- LiPtCd2 [Fm-3m]: DFT-r2SCAN mean Bader basin volume (Li) 3.6 Å³, mean Bader basin volume (Pt) 25.1 Å³, mean Bader basin volume (Cd) 19.8 Å³